{"formula": "TiNbN2", "sg": "Pmm2", "xc": "DFT-PBEsol", "N(E) within ~0.4 eV of EF [states/eV per atom]": 0.559}
{"formula": "Co2NiSi6", "sg": "P-3m1", "xc": "DFT (LDA)", "N(E) within ~0.4 eV of EF [states/eV per atom]": 0.226}
{"formula": "Zr2TiMoSi8", "sg": "P2", "xc": "DFT-r2SCAN", "N(E) within ~0.4 eV of EF [states/eV per atom]": 0.309}
{"formula": "Si5C3Ge2", "sg": "I-4m2", "case": "In substituting for Si (site 3 of 3), 20% In", "xc": "DFT (LDA)", "N(E) within ~0.4 eV of EF [states/eV per atom]": 0.135}
{"formula": "cubic nickel diarsenide", "xc": "DFT-PBEsol", "N(E) within ~0.4 eV of EF [states/eV per atom]": 0.312}
{"formula": "hcp cadmium metal", "sg": "P63/mmc", "case": "at a (0001) biaxial strain of +2%", "xc": "r²SCAN+rVV10", "remark": "doubtful", "N(E) within ~0.4 eV of EF [states/eV per atom]": 0.316}
{"formula": "CoPtSi2", "sg": "Pmc21", "case": "indium substituting for silicon (next to 4 Co, 2 Pt and 2 Si), 25% In doping", "xc": "DFT-PBEsol", "N(E) within ~0.4 eV of EF [states/eV per atom]": 0.499}
{"formula": "Sn4S7Te", "sg": "P3m1", "case": "Al substituting for Sn (site 4 of 4), 25% Al", "xc": "DFT (LDA)", "N(E) within ~0.4 eV of EF [states/eV per atom]": 0.302}
{"formula": "ordered Si0.5Ge0.125Sn0.375", "sg": "Pmm2", "xc": "DFT-PBE", "N(E) within ~0.4 eV of EF [states/eV per atom]": 0.087}
{"formula": "Zr2CN", "sg": "R-3m", "case": "chlorine substituting for carbon, sublattice concentration 1/8", "xc": "r²SCAN+SOC", "N(E) within ~0.4 eV of EF [states/eV per atom]": 0.259}
{"formula": "Hf2CSn MAX phase", "xc": "rSCAN", "N(E) within ~0.4 eV of EF [states/eV per atom]": 0.336}
{"formula": "Mg4InSb", "sg": "R-3m", "xc": "DFT-r2SCAN", "N(E) within ~0.4 eV of EF [states/eV per atom]": 0.180}